## amorphous InGaZnO4, Ga atom (bonded to 5 O at 1.82 to 2.04 Å), defect-free, quenched sample 5
r2SCAN with semicore states results
remark: such values missed their lab check; a learned potential made the glass; the sign means little, as η is near 1
⁷¹Ga quadrupole coupling C_Q (eQV_zz/h): -9.2 MHz